Q: What does harmonic transition-state theory on r2SCAN+rVV10//rev-vdW-DF2 give for the reaction SiH2I2* → SiH2I* + I* on Si-terminated PtSi(011) (axes b < a < c) precovered with 3.8 CH3 per nm² (lateral cell area: 1.58 nm²) (remark: the same calculation in rev-vdW-DF2 missed its lab check on clean surfaces' barriers)?
A: The log10(kf/s⁻¹) at 200 °C is 11.7, the log10(kf/s⁻¹) at 300 °C is 11.8, the log10(kf/s⁻¹) at 400 °C is 11.9, the log10 of the site-normalized backward rate constant in s⁻¹ at unit coverages, 300 °C is -4.1 and the log10(sr) at 300 °C, with sr the reactive sticking coefficient without blocking by the layer is -0.3.

Task: estimate the harmonic transition-state theory on optB88-vdW//rev-vdW-DF2 result for the dissociation of adsorbed SiH₂CH₃ into adsorbed CH₃ and SiH₂ on Si-terminated ZrSi₂(021) (lattice parameters c < a < b) (remark: the same calculation in rev-vdW-DF2 missed its lab check on barriers; the barrier may be too low, as DFT didn't follow the whole path; a much lower path may exist).
Answer: log10(kf/s⁻¹) at 200 °C -6.0, log10(kf/s⁻¹) at 300 °C -2.9, log10(kf/s⁻¹) at 400 °C -0.7 and log10 of the site-normalized backward rate constant in s⁻¹ at unit coverages, 300 °C -3.6